DFT results

Within PBE+D3(BJ), As2Sb2S3Te3 (No. 12) (remark: without LO-TO splitting) is found to have a highest-frequency Γ mode without LO–TO splitting of 261 1/cm.
Within r2SCAN meta-GGA, PbTaAsO6 (No. 149) (remark: without LO-TO splitting) is found to have a highest-frequency Γ mode without LO–TO splitting of 764 1/cm.